Simulation summary

With LDA on r2SCAN+rVV10 geometries, we obtain for a slab model of the monoclinic Hf0.5Zr0.5O2 (010) surface (P21/c, free-standing, 6 cation layers) (hafnium and zirconium occupying alternate planes, 1 H2O added to each face of the 27 Å² cell) (remark: the same calculation in r2SCAN+rVV10 missed its lab check) a surface energy σ (mean of both faces, relative to the crystal and free H2O at 0 K) of 0.57 J/m² and an E_ads per H2O on the clean slab (negative if exothermic) of -1.780 eV. Calculations on a free pair of neutral zinc and hafnium atoms (collision treated classically, repulsive wall only, lowest state found, as a function of relative translational energy) with scalar-relativistic CCSD(T) (remark: not checked against measurements; less sure, as one determinant describes the pair poorly) yield a diffusion cross section at 100 eV of 4.33 Å². With HSE06 on r2SCAN geometries, we obtain for an O atom (bonded to 2 In and 2 Zn at 1.96 to 2.16 Å) in amorphous oxide with a metal composition of In:Ga:Zn = 5:1:3 (defect-free, melt-quenched sample 2) (remark: such values missed their lab check; a learned potential made the glass) a nuclear quadrupole coupling constant C_Q of ¹⁷O of 2.63 MHz. Calculations on the reaction Ru(tmm)(CO)3 → Ru(tmm)(CO)2* + CO (Ru(tmm)(CO)3 = tricarbonyl(trimethylenemethane)ruthenium) at a full inhibitor layer of acetylacetone (enol) (bound by Hacac + OH* → C5H7O2* + H2O; 2.8 per nm²), less one molecule per cell, on wurtzite CoO(0001) with 5.7 bridging OH per nm² (a model of cobalt's native oxide) (1.40 nm² cell, gas at 10 Pa) with transition-state theory on optB88-vdW//r2SCAN+rVV10 (remark: not checked against measurements; from a constrained structure, not a true saddle; this method nearly closes the oxide's gap; with estimated vibrations) yield a common logarithm of the net per-site reaction rate in s⁻¹ at 150 °C, competition from other reactions ignored of -11.6, a common logarithm of the net per-site reaction rate in s⁻¹ at 250 °C, competition from other reactions ignored of -9.5 and a common logarithm of the net per-site reaction rate in s⁻¹ at 350 °C, competition from other reactions ignored of -8.1. Calculations on the gas-phase reaction ReCp(CO)2(NH3) → ReCp(CO)(NH3) + CO with a collision-limit estimate on ωB97M-V//PBE0-D3(BJ) (remark: not checked against measurements) yield a log10(k∞,max/s⁻¹) at 200 °C of -10.2, a log10(k∞,max/s⁻¹) at 300 °C of -5.2 and a log10(k∞,max/s⁻¹) at 400 °C of -1.7. Calculations on the etch step *NbF + *F → NbF2(g) (the Nb is an adatom, and takes F from the terrace) on Nb(110) with 3.3 F per nm² on its terrace (1.23 nm² cell) with rev-vdW-DF2//r2SCAN+rVV10 (remark: not checked against measurements) yield a ΔE_rxn (to adsorbed products) of 0.53 eV and a reaction energy to the adsorbed product in its most stable configuration found of -0.38 eV. With r2SCAN+rVV10, we obtain for the reaction HCOOH → CHO2* + H* (by C-H scission) on bare Mo(110) (1.12 nm² cell) (remark: not checked against measurements) an adsorbed-product state energy with respect to the isolated reactants of -2.39 eV. Calculations on the gas-phase dissociative electron attachment e⁻ + WF3(OH) → WF2(OH)⁻ + F with CCSD(T)//ωB97X-D3(BJ) (remark: not checked against measurements) yield a thermodynamic threshold (T = 0 K) of 4.33 eV. With r2SCAN meta-GGA, we obtain for the P_Si-N_O complex in low quartz (SiO2) (charge +1, C1 symmetry, atom: the defect's N, with 1 P and 1 Si as neighbours) an angle at the nitrogen atom between its bonds to P and Si of 137 deg. Calculations on an O atom (bonded to 2 In and 2 Zn; 3.22 Å from the defect) at interstitial H (charge -1; as H on metal; nearest metals In at 1.8 Å, In at 2.3 Å, Zn at 2.4 Å, Zn at 3.0 Å and Zn at 3.1 Å) in amorphous oxide with a metal composition of In:Ga:Zn = 2:1:1 with HSE06 on r2SCAN geometries (remark: such values missed their lab check; a learned potential made the glass; usually not the lowest form at this charge; the sign means little, as η is near 1) yield a nuclear quadrupole coupling constant C_Q of ¹⁷O of -1.78 MHz. With RPBE//rev-vdW-DF2, we obtain for the reaction Ru(PhEt)(chd)* + O* → Ru(cyclo[CH2CHCHCHCHCH])(PhEt)* + OH* on Ru(0001) (PhEt: ethylbenzene, chd: 1,3-cyclohexadiene) a barrier height from the separately adsorbed reactants of 1.93 eV. Calculations on the gas-phase dissociative electron attachment e⁻ + Ta(tBu)Cl4 → TaCl4⁻ + tBu with PBE0-D3(BJ)//ωB97X-D3(BJ) (remark: not checked against measurements; a ground state's spin is unsure) yield a thermodynamic threshold (T = 0 K) of 0.00 eV. With DD-PBE0, we obtain for the molecular O2 interstitial defect in amorphous InGaO (In/Ga = 2/1) (average over void-adjacent sites, E_F = E_C, referenced to gas-phase O2) (remark: a learned potential made the glass; not checked against measurements, and a related check on crystals missed; without dispersion) a formation energy in charge state 0 of 1.56 eV, a formation energy in charge state -1 of 0.35 eV and a formation energy in charge state -2 of -0.36 eV. Calculations on gaseous Rh(NMe2)3 (name: tris(dimethylamido)rhodium) with ωB97M-V without VV10//ωB97X-D3(BJ) (remark: not checked against measurements) yield a mean electronic polarisability at zero frequency of 23.9 Å^3. With RPBE//r2SCAN+rVV10, we obtain for the reaction OH* + MeSO3H → O3SMe* + H2O (surface group's replacement) on hexagonal La2O3(0001) hydroxylated to 10.0 OH/nm² (surface cell area 1.20 nm²) (remark: not checked against measurements) an energy of reaction from isolated reactants to isolated products, at the best site identified of -1.00 eV. Calculations on wurtzite-type Al0.75Sc0.25N containing Si at 6.25% of cation sites and charge-balancing cation vacancies at 2.08% of cation sites ((0001) film, -1% biaxial strain, one Al32Sc12Si3N48 SQS) with DFT-LDA (remark: not checked against measurements) yield a lattice parameter a of 3.162 Å and a unit-cell parameter c of 4.992 Å.